Calculated properties

DFT-PBEsol gives ZnTiO3 (space group Cmc21) (-1.5% uniaxial strain along [010]) a frequency of the lowest Γ-point optical mode (negative values denote imaginary frequencies) of 58.10 1/cm, a direction-averaged optical dielectric constant of 6.094 and a mean long-wavelength refractive index of 2.469.
DFT-PBEsol gives CuInO$_{2}$ (copper indium oxide) (space group No. 33) a frequency of the lowest Γ-point optical mode (negative values denote imaginary frequencies) of -25.06 1/cm.